V6MoW3 (Amm2) by PET-MAD-S 1.6 (machine-learned potential) (remark: without LO-TO splitting) -> highest optical phonon frequency at Γ 273 cm-1